Computed values

[HSE12] InTiHfN (P3̄m1), (101̄0)-oriented surface, 8.2 Å film: work function = 3.84 eV
[PET-OMat-S (machine-learned potential)] GaCoIrSc (F4̄3m), (110)-oriented surface, 10.7 Å film: surface energy = 1.60 J/m²
[HSE06+D3(BJ)] zirconium diselenide (ZrSe₂) (C2/m): computed widest gap near the Fermi level = 0.563 eV, computed gap between filled and empty levels = 0.563 eV [experiment: ZrSe2 (P-3m1): band gap 1.2 eV]
[r2SCAN+rVV10] Al₂Sc₆O (Fm3̄m), (111)-oriented surface, 15.2 Å film: work function = 3.95 eV
[LDA] MoO2 (Fm-3m), (111) surface, 8.5 Å film: work function = 4.92 eV [experiment: MoO2 (P21/c): work function 5.9 eV (photoemission spectroscopy)]
[rVV10] La₄H₃FCl₈ (Imm2): bulk modulus = 30 GPa
[HSE] SnInBr₃ (R3̄), (112̄0)-oriented surface, 7.8 Å film (remark: doubtful: it includes the strain energy of another functional's geometry): surface energy = 0.05 J/m²
[r²SCAN] Pt₂LaMg₂ (I4/mmm), (100)-oriented surface, 6.1 Å film: work function = 3.53 eV
[SCAN+rVV10] Bi₂AuPd₃Sb₆ (R3̄), Au_Bi⁰, 48-atom cell, from the pure elements (remark: doubtful: it includes the strain energy of another functional's geometry): formation energy = 0.89 eV
[r²SCAN] LaRhGe2 (Cmcm), (001) surface, 4.3 Å film: density of states within about 0.2 eV of the Fermi level = 0.805 states/eV per atom
[HSE] Ca4MnHgO6 (C2/m) (remark: doubtful: the cell and its end members may not have kept one structure): energy of mixing from Ca2HgO3 and Ca2MnO3 in the Immm structure = -5.216 meV/atom
[r²SCAN] MoCo3Si5 (P3m1): density of states within about 0.2 eV of the Fermi level = 0.208 states/eV per atom